First-principles data

At the r2SCAN meta-GGA level, the (211) surface of CaPt2Zn4 (P42/mnm) shows a surface energy of 1.14 J/m^2. At the r2SCAN meta-GGA level, the (312̄) face of Al₃Ta₂ (No. 12) shows a surface energy of 1.92 J/m^2.